DFT results

| crystal | symmetry | case | theory | remark | result | experiment |
|---|---|---|---|---|---|---|
| Mn$_2$Cu$_3$Al | P4mm, tetragonal | - | r2SCAN | - | electronic density of states near the Fermi level (within about 0.2 eV) 0.396 states/eV per atom; spin polarization ratio near the Fermi energy -28.11 %; maximum site-projected spin moment 3.901 Bohr magnetons | Mn2Cu3Al (cubic, Fd-3m): ordered moment 4.5 μB (for Mn, 4.2 K) |
| Cu$_2$AuGaSe$_4$ | I$\bar{4}$2m, tetragonal | - | LDA | doubtful: the average over energy may be far from the value at the Fermi level itself, and can even change the other way | electronic density of states near the Fermi level (within about 0.2 eV) 0.619 states/eV per atom | - |
| Rh$_5$Au | P4/mmm, tetragonal | - | r2SCAN | - | electronic density of states near the Fermi level (within about 0.2 eV) 1.309 states/eV per atom | - |
| AgCuBi | I4/mmm, tetragonal | +2.4% uniaxial strain along [100] | r2SCAN | - | electronic density of states near the Fermi level (within about 0.2 eV) 0.432 states/eV per atom; energy relative to the unstrained structure 2.493 meV atom⁻¹; uniaxial stress (+ tensile, − compressive) 1.619 GPa | - |
| MoSi2-type Cr$_2$Al | - | +1% uniaxial strain along [100] | HSE06 | - | electronic density of states near the Fermi level (within about 0.2 eV) 0.479 states/eV per atom; mean magnitude of the group velocity on the Fermi surface 4.783 10⁵ m/s | - |
| Ni$_3$Cu$_5$ | P4mm, tetragonal | -1% uniaxial strain along [110] | PBEsol | - | electronic density of states near the Fermi level (within about 0.2 eV) 0.919 states/eV per atom; energy relative to the unstrained structure 0.694 meV atom⁻¹; uniaxial stress (+ tensile, − compressive) -2.048 GPa | - |
| Sr$_2$IrPtSi$_2$ | P$\bar{4}$m2, tetragonal | +1.8% shear strain between [100] and [001] | BLYP | - | electronic density of states near the Fermi level (within about 0.2 eV) 0.389 states/eV per atom; energy relative to the unstrained structure 0.643 meV atom⁻¹; tangential stress 0.458 GPa | - |
| ZrNiSi3 | Cmmm | - | PBEsol | - | electronic density of states near the Fermi level (within about 0.2 eV) 0.211 states/eV per atom | - |
| Ni$_2$CuAl$_5$ | Imm2, orthorhombic | on the lattice of Ni2AgAl5 | HSE06 | - | electronic density of states near the Fermi level (within about 0.2 eV) 0.319 states/eV per atom | - |
| Fe6Si | R-3m | spins ferromagnetic | PBEsol+SOC | - | electronic density of states near the Fermi level (within about 0.2 eV) 0.842 states/eV per atom; maximum site-projected spin moment 2.338 Bohr magnetons; maximum absolute m$_{orb}$ over all atomic sites 0.054 Bohr magnetons | - |
| Zr$_3$ReAl$_3$Si$_2$ | P$\bar{6}$2m, hexagonal | +1% uniaxial strain along [0001] | r²SCAN+SOC | - | electronic density of states near the Fermi level (within about 0.2 eV) 0.508 states/eV per atom | - |
| HfTaW2Ge2 | P4mm | - | LDA | - | electronic density of states near the Fermi level (within about 0.2 eV) 0.656 states/eV per atom | - |